YPt$_4$Zn$_8$ [I4/mmm]; r²SCAN; Im ε$_{inter}$ at ħω = 3 eV: 7.5; Im ε$_{inter}$ at ħω = 5 eV: 7.3
Ba3Au4P2 [C2/m]; r2SCAN+rVV10; Im ε$_{inter}$ at ħω = 3 eV: 7.7; Im ε$_{inter}$ at ħω = 5 eV: 7.6
Th$_2$Fe$_{17}$ [R$\bar{3}$m]; r²SCAN; Im ε$_{inter}$ at ħω = 0.5 eV: 84; Im ε$_{inter}$ at ħω = 0.75 eV: 59; Im ε$_{inter}$ at ħω = 1 eV: 39; Im ε$_{inter}$ at ħω = 1.25 eV: 30; Im ε$_{inter}$ at ħω = 1.5 eV: 25; Im ε$_{inter}$ at ħω = 2 eV: 24
SrMg2Pd2 [I4/mmm]; r²SCAN; Im ε$_{inter}$ at ħω = 0.5 eV: 70; Im ε$_{inter}$ at ħω = 0.75 eV: 47; Im ε$_{inter}$ at ħω = 1 eV: 30; Im ε$_{inter}$ at ħω = 1.25 eV: 20; Im ε$_{inter}$ at ħω = 1.5 eV: 14; Im ε$_{inter}$ at ħω = 2 eV: 7.5
Sc$_4$C$_2$AsS [P$\bar{6}$m2]; r²SCAN; Im ε$_{inter}$ at ħω = 3 eV: 7.2; Im ε$_{inter}$ at ħω = 5 eV: 8.1
RbRhAs [P4/nmm]; r2SCAN+rVV10; Im ε$_{inter}$ at ħω = 0.5 eV: 8.5; Im ε$_{inter}$ at ħω = 0.75 eV: 16; Im ε$_{inter}$ at ħω = 1 eV: 16; Im ε$_{inter}$ at ħω = 1.25 eV: 9.5; Im ε$_{inter}$ at ħω = 1.5 eV: 5.5; Im ε$_{inter}$ at ħω = 2 eV: 5.3
La$_2$NiPt$_3$Ge$_4$ [P$\bar{4}$m2]; r²SCAN; Im ε$_{inter}$ at ħω = 0.5 eV: 68; Im ε$_{inter}$ at ħω = 0.75 eV: 42; Im ε$_{inter}$ at ħω = 1 eV: 30; Im ε$_{inter}$ at ħω = 1.25 eV: 24; Im ε$_{inter}$ at ħω = 1.5 eV: 17; Im ε$_{inter}$ at ħω = 2 eV: 11
Sr$_2$NiGa [R3m]; r2SCAN+rVV10; Im ε$_{inter}$ at ħω = 3 eV: 3.6; Im ε$_{inter}$ at ħω = 5 eV: 1.8
Sc$_6$ZnP$_2$S$_3$ [C2/m]; r²SCAN; Im ε$_{inter}$ at ħω = 3 eV: 6.8; Im ε$_{inter}$ at ħω = 5 eV: 7.2
Zn$_5$Al [P4/mmm]; r²SCAN; Im ε$_{inter}$ at ħω = 3 eV: 12; Im ε$_{inter}$ at ħω = 5 eV: 1.6
CaAg$_9$Bi$_2$ [R$\bar{3}$m]; r²SCAN; Im ε$_{inter}$ at ħω = 3 eV: 8.4; Im ε$_{inter}$ at ħω = 5 eV: 4.6
La$_2$AuSb [Cmcm]; r2SCAN+rVV10; Im ε$_{inter}$ at ħω = 0.5 eV: 38; Im ε$_{inter}$ at ħω = 0.75 eV: 26; Im ε$_{inter}$ at ħω = 1 eV: 16; Im ε$_{inter}$ at ħω = 1.25 eV: 12; Im ε$_{inter}$ at ħω = 1.5 eV: 10; Im ε$_{inter}$ at ħω = 2 eV: 12